Calculations on trigonal ordered GaTe0.25Se0.75 (P3m1, trigonal) with r²SCAN+D4 yield a calculated band-gap energy of 1.11 eV.